Calculated properties

C2/m Al2O3(100) on top of C2/m Ga2O3(100) was studied in r2SCAN+rVV10, where its work per unit area to separate the interface into two free surfaces equals 2.05 J/m², its shortest interatomic distance across the interface equals 1.92 Å and its interfacial dipole energy equals 0.16 eV.

zinc substituting for gallium at the Pd(001)/GaN(0001) interface (1.42×10¹⁴ per cm²) was studied in HSE (remark: a lone dopant may differ; an idealized interface; the same calculation in r2SCAN failed its lab check on Si and Ge), where its E(Ga site, bulk GaN) − E(main interface site) equals 1.19 eV, its relative energy ΔE at the substitutional Ga site in the third atomic layer of GaN (main interface site taken as zero) equals 0.28 eV and its E(Ga site, 1st atomic layer of GaN) − E(main interface site) equals 0.00 eV.